Calculated properties

DD-RSH-CAM run on alpha-Ga2O3, substitutional Nb on the Ga site (remark: a further charge may be stable) finished: upper limit of the stable charge-state range = 2 e, lower limit of the stable charge states = 0.00 e
r2SCAN+rVV10 run on clean amorphous InGaZnO4 with adsorbed GeH4, coverage 0.86 per nm², intact (remark: not checked against measurements; one small patch, and a learned potential made the glass) finished: adsorption energy E_ads (negative = exothermic) = -0.64 eV
harmonic transition-state theory on rev-vdW-DF2 run on the reaction WO* → W* + O* on W(110) (remark: this method missed its lab check on barriers) finished: log10 of the forward rate coefficient in s⁻¹ at 200 °C = 4.3, log10 of the forward rate coefficient in s⁻¹ at 300 °C = 5.7, log10 of the forward rate coefficient in s⁻¹ at 400 °C = 6.7, log10 of the backward rate constant in site⁻¹ s⁻¹ at 300 °C and unit coverages = 0.8
DFT-PBEsol run on N-substituted o-ZrO2 (Pca2₁, polar) with N on 6.25% of anion sites and compensating vacancies on 3.12% of O sites, stress-free, Zr32O58N4 cell (remark: the polar phase is strongly distorted; a more distorted form of the stress-free polar phase is lower) finished: mean static k value at fixed strain = 29.1, static dielectric constant along the long a axis at fixed strain = 23.5, ε22(0), electronic plus ionic, at fixed strain = 31.8, polar-axis (c) static dielectric constant, strain-clamped = 32.1
PBE0-D3(BJ) run on gas-phase reaction SbCl2(NEtMe) → SbCl2 + NEtMe (remark: not checked against measurements) finished: reaction enthalpy for bond cleavage at 298 K = 223.6 kJ/mol, reaction entropy at 298 K and 1 bar = 188 J/(mol K)
r2SCAN on r2SCAN+rVV10 geometries run on amorphous SiO2 with 4.1 OH groups/nm², Mo atom (bonded to O and 4 Cl, and to O of the surface) of intact adsorbed MoOCl4, coverage 0.69 per nm² (remark: one small patch, and a learned potential made the glass; the surface is metastable, as it has a lower form; less sure, as electrons probably drifted into a level that the hole pulls down) finished: QTAIM charge of Mo in the presence of the core hole, including the hole's charge = 2.08 e, Bader electrons gained by the adsorbate upon core-hole creation (overestimates the charge transfer) = 0.13
transition-state theory on rev-vdW-DF2//r2SCAN+rVV10 run on amorphous HfO2 with 6.7 OH/nm², tetrakis(dimethylamido)hafnium adsorbed on a full inhibitor layer of pyrrole (bound by pyrrole + OH* → C4H4N* + H2O; 3.3 per nm²), less one molecule per cell,, 1.19 nm² cell (remark: not checked against measurements; one patch of a glass that a learned potential made; with estimated vibrations) finished: Arrhenius activation energy of molecular desorption at 250 °C = 0.80 eV, log10 k_des (k_des in s⁻¹) for desorption of the intact molecule at 150 °C = 9.5, log10 k_des (k_des in s⁻¹) for desorption of the intact molecule at 250 °C = 11.4, log10 k_des (k_des in s⁻¹) for desorption of the intact molecule at 350 °C = 12.6
rev-vdW-DF2//r2SCAN+rVV10 run on SiMe3(NMe2) adsorbed on a free monolayer of MoS2, with one top S in 16 missing, coverage 0.72 per nm², intact (remark: not checked against measurements) finished: adsorption energy E_ads (negative = exothermic) = -0.60 eV